Calculated properties

[B3LYP-D4/C-PCM] Si-Si bond cleavage in SiH2(SiH3)-SiH3 (a cluster model of silicon) by F⁻ in aqueous solution, 4 additional explicit water molecules, 1 M etchant, associative mechanism (remark: this method missed its lab check): free energy rise between the two structures that determine the ωB97M-V barrier (25 °C) = 120.0 kJ mol⁻¹
[r2SCAN with semicore states] non-crystalline In–Ga–Zn oxide with [In]:[Ga]:[Zn] = 2:3:1, O atom (bonded to 2 In and 2 Ga at 1.87 to 2.40 Å), sample 3, generated by quenching, no defect introduced (remark: such values missed their lab check; a learned potential made the glass; the sign means little, as η is near 1): ¹⁷O QCC (C_Q) = 2.38 MHz
[rev-vdW-DF2] OH-terminated α-cristobalite SiO2(101) with 4.9 single Si-OH groups per nm², band of the Si-O stretch of OH bonded to Si (mixed with the motion of the slab's own bonds; bend of OH bonded to Si; 5 modes per cell) at the reacting site before the step O-Ru(C5H5)* + HCOOH → O-Ru(O2CH)* + CpH (earlier: RuCp2 binds at O-H and loses Cp as CpH), slab model with a cell area of 1.6 nm² (remark: not checked against measurements): IR intensity per cell with the field normal to the surface = 240 km/mol
[r2SCAN] hexagonal BN, (C(B) + C(N)) complex, at the measured lattice, charge -1, C2v symmetry, atom: one of the defect's two C, with 1 C and 2 N as neighbours: Einstein frequency along the stiffest axis (all other atoms fixed) = 1191 cm⁻¹, Einstein wavenumber along the intermediate principal axis (all other atoms fixed) = 1066 cm⁻¹, Einstein-oscillator wavenumber ν̃_E for one atom vibrating along its axis of smallest force constant in an otherwise rigid lattice = 329 cm⁻¹